First-principles data

Calculations on ZnHg3S4 (P-43m, cubic) with PET-OMat-S (machine-learned potential) yield a ZnS–HgS mixing energy (F-43m endmembers as reference) of 11.96 meV per atom.
With HSE06 hybrid DFT, we obtain for Zn3HgS4 (P-43m) (remark: doubtful: it includes the strain energy of another functional's geometry) a ZnS–HgS mixing energy (F-43m endmembers as reference) of 15.61 meV per atom.